Computed values

Calculations on CsCl-type VRu (T = 600 K) with r2SCAN (remark: metallic, and in good metals electrons carry most of the heat; the lattice part leaves out scattering by electrons, so may be too high) yield a lattice thermal conductivity of 7.6 W/(m K), an isotopically pure lattice thermal conductivity of 7.7 W/(m K), a lattice thermal conductivity in 100 nm grains of 6.6 W/(m K), a lattice thermal diffusivity of 2.5 mm²/s, an isochoric heat capacity of 3.03 MJ/(m³ K) and a heat capacity weighted anharmonic linewidth percent of frequency of 2.5.

Calculations on tetragonal Cu<sub>2</sub>MnHfS<sub>4</sub> (copper manganese hafnium sulfide) in #121 (T = 300 K) with r2SCAN yield a lattice thermal conductivity of 3.2 W/(m K), an isotopically pure lattice thermal conductivity of 3.2 W/(m K), a lattice thermal conductivity in 100 nm grains of 1.9 W/(m K), a lattice thermal diffusivity of 1.7 mm²/s, an isochoric heat capacity of 1.87 MJ/(m³ K) and a heat capacity weighted anharmonic linewidth percent of frequency of 2.3.